DFT results

r2SCAN predicts that Na3Li2ReO6 (C2/m) has a ratio of the heavier carrier's mean mass to the lighter one's of 1.96.